1. tetragonal BaCaNi2Si2 (space group P4mm), Cu_{Ni} center, 1 in 8: LDA D(E) averaged from about 0.4 eV below to about 0.4 eV above EF 0.687 states/eV per atom